Calculated properties

CdSn5O6 (Pm), 2D sheet, 1 layer | SevenNet-0 (machine-learned potential) (remark: doubtful: it includes the strain energy of another functional's geometry) | formation energy from the elements: -1.22 eV atom⁻¹
Y2Sc3In3N8 (Cmm2) | r2SCAN | formation energy from the elements: -1.24 eV atom⁻¹
SnGe5Se2Te4 (Cm) | PBE (remark: doubtful: it includes the strain energy of another functional's geometry) | formation energy from the elements: -0.14 eV atom⁻¹
SiGe2N4 (Fd-3m) | PBEsol | formation energy from the elements: -0.40 eV atom⁻¹
Mg2ZnO3 (C2/m) | PBE+D3(BJ) (remark: doubtful: it includes the strain energy of another functional's geometry) | formation energy from the elements: -2.27 eV atom⁻¹
HfI4 (P2/c) | PET-MAD-S 1.6+D3(BJ) (machine-learned potential) | formation energy from the elements: -1.34 eV atom⁻¹ [observed: HfI4 (C2/c): formation enthalpy = -493.7 kJ/mol (298.15 K)]
ZrTa4C5 (R-3m) | PBE | formation energy from the elements: -0.72 eV atom⁻¹
orthorhombic Sb2Se3 (Pnma) | r2SCAN+D4 (remark: doubtful: it includes the strain energy of another functional's geometry) | formation energy from the elements: -0.28 eV atom⁻¹ [observed: formation enthalpy = -127.7 kJ/mol, or -0.2647 eV/atom (298 K)]